Computed values

We ran DFT-PBE on a copper(110) slab [Fm-3m, no. 225] (6.2 Å thick film) and found that its E_vac − EF is 4.10 eV. As measured, it has a work function of 4.48 eV (fcc, single crystal, (110) face, photoemission).
We ran DFT-PBEsol on an iron monoboride(001) slab [Cmcm, no. 63] (4.4 Å thick film) and found that its E_vac − EF is 5.11 eV. Measurements on FeB (Pnma) find a work function of 3.6 eV.
When the (010) surface of TaWMo2 [Cmm2] (9.1 Å film) is calculated with r2SCAN+SOC, the E_vac − EF is 4.72 eV.
We ran DFT-PBEsol on the (001) surface of rock-salt ZrN [Fm-3m] (11.5 Å film) and found that its E_vac − EF is 2.45 eV. In the lab, ZrN (Fm-3m) shows a work function of 3.9 eV.
When an orthorhombic platinum silicide(010) slab (10.8 Å thick film) is calculated with AM05, the E_vac − EF is 4.88 eV. When PtSi (Pnma) is measured, the work function is 4.97 eV.
We ran DFT-PBE on the (111) surface of Ti3Sn [Pm-3m] (9.6 Å film) and found that its E_vac − EF is 4.31 eV.
When a CGe2Si(11-20) slab [P3m1, no. 156] (5.4 Å thick film) is calculated with DFT-PBE, the E_vac − EF is 4.96 eV.
We ran DFT-PBEsol on an intermetallic PtCuAl2(001) slab [P21, no. 4] (9.6 Å thick film) and found that its E_vac − EF is 4.49 eV.
We ran DFT (LDA) on an intermetallic PtNiAl3(11-20) slab [P3m1, no. 156] (6.2 Å thick film) and found that its E_vac − EF is 4.86 eV.
We ran WC on the (100) surface of Pt2GaSb (platinum gallium antimonide) [Pmn21, no. 31] (7.6 Å thick film) and found that its E_vac − EF is 4.57 eV.
When a 2D sheet of Ge2MoO6Si is calculated with DFT-PBEsol, the E_vac − EF is 4.10 eV.
We ran DFT-r2SCAN on a Mn2Ta Laves phase(10-10) slab (12.3 Å thick film) (remark: doubtful) and found that its E_vac − EF is 4.34 eV.